Calculations on the (010) surface of FePdSb4 [P21/c] (9.5 Å film) with HISS yield a theoretical band gap of 0.00 eV.

Calculations on a (11-20) slab of hexagonal La<sub>2</sub>PdCuGe<sub>2</sub> [P-6m2, no. 187] (6.4 Å film) with DFT-HSE06 yield a theoretical band gap of 0.00 eV.

With GAM, we obtain for Ta3NbRu5Co [Cm] a theoretical band gap of 0.00 eV.

With LDA (VWN), we obtain for monoclinic K<sub>4</sub>InBr<sub>2</sub>Cl<sub>3</sub> [C2/m, no. 12] a theoretical band gap of 3.13 eV.